DFT results

Q: What does HSE06 give for a H<sub>i</sub>-Ga<sub>Si</sub> pair in alpha-quartz silicon dioxide (#154) (charge -1, spin 1/2, about C1 symmetry, nucleus: O with 1 Si at 1.58 Å and 1 Ga at 1.84 Å, 1.84 Å from the atom with the most spin) (remark: this charge is never the stable one)?
A: The l = 1 component of the spin population in the atom's PAW sphere is 0.060 electrons.